CdI2-type HfS2, isolated sheet, number of layers: 1 / DFT-LDA / ΔE_f -1.66 eV atom⁻¹
hexagonal palladium bismuth antimonide (Pd2BiSb) (P-6m2) / DFT (PBE) / theoretical energy gap 0.00 eV
orthorhombic intermetallic PdAg3(100) slab (Pnnm), slab thickness = 5.0 Å / EAM (force field) / specific surface energy 1.02 J/m2
SrPdAuGe2 (F222) / PET-MAD-S 1.6 (machine-learned potential) / volume 20.5 A^3/atom